{"formula": "InAl3P3As", "sg": "Cm", "case": "neutral P-on-Al antisite (site 3 of 3), 48-atom cell", "xc": "LDA", "calculated largest Eg near the Fermi energy [eV]": 0.686, "calculated HOMO-LUMO energy gap ΔEHL [eV]": 0.270}
{"formula": "hexagonal Ni5Co", "sg": "P-6m2, #187", "case": "(11-20) surface, 7.3 Å slab", "xc": "MEAM (force field)", "surface energy σ [J m⁻²]": 1.99}
{"formula": "monoclinic ordered AgTe0.5S1.5", "sg": "Cc, #9", "case": "(010) surface, 5.7 Å slab", "xc": "HISS+SOC", "electron affinity χ [eV]": 3.35}
{"formula": "monoclinic ZrRb2Cl4Br2", "sg": "C2/m, #12", "case": "(010) surface, 10.9 Å slab", "xc": "LDA", "remark": "doubtful: it includes the strain energy of another functional's geometry", "surface energy σ [J m⁻²]": 0.12}
{"formula": "monoclinic ordered MnClBr0.5I0.5", "sg": "Cm, #8", "case": "neutral Mn self-interstitial, periodic cell with 24 atoms", "xc": "rVV10", "remark": "doubtful: the moment doesn't fit the electron count, so bands are partly filled on this k-mesh", "net spin magnetization integrated over the cell [μ_B]": 4.334, "maximum spin magnetic moment on a single atom [μ_B]": 4.345}
{"formula": "tetragonal InScYN3", "sg": "P4/nmm, #129", "xc": "sX-LDA", "calculated energy band gap [eV]": 1.43}
{"formula": "tetragonal LuLiS2", "sg": "I4_1/amd, #141", "case": "(101) surface, 9.5 Å slab", "xc": "HISS+SOC", "electron affinity χ [eV]": 2.88}
{"formula": "Ti3Cu4", "sg": "I4/mmm", "case": "Bi substituting for Ti (10-fold site), 1 in 15", "xc": "PBEsol", "density of electronic states g(E) within roughly 0.4 eV on either side of the Fermi level [states/eV per atom]": 0.487, "net spin magnetization integrated over the cell [μ_B]": 0.000, "maximum spin magnetic moment on a single atom [μ_B]": 0.000}
{"formula": "cubic InCoRhSc", "sg": "F-43m, #216", "xc": "PBEsol+DMFT", "largest persistent d-electron local moment in the paramagnet [μ_B]": 0.213, "maximum short-time (τ = 0) d-shell moment [μ_B]": 1.444, "quasiparticle mass enhancement": 1.322}
{"formula": "tetragonal CuNi2Ti", "sg": "P4/mmm, #123", "case": "Pt on the Ni site, x_Pt = 12.5%", "xc": "HSE06", "density of electronic states g(E) within roughly 0.4 eV on either side of the Fermi level [states/eV per atom]": 0.306}
{"formula": "monoclinic ordered BaCaSnAs1.5P0.5", "sg": "Cm, #8", "xc": "r2SCAN", "formation enthalpy [eV per atom]": -1.02}
{"formula": "trigonal SnInScF6", "sg": "P3, #143", "case": "ultrathin sheet, 2-layer stack", "xc": "HSE06", "calculated energy band gap [eV]": 3.23}